Crystal	Space group	Functional	Result
monoclinic AgCsF5	C2/m	SOGGA11	enthalpy of formation -1.5 eV atom⁻¹
trigonal Hf2N3Y	P-3m1	SevenNet-0 (machine-learned potential)	min. optical phonon freq. at Γ (imag. as negative) 80.60 cm-1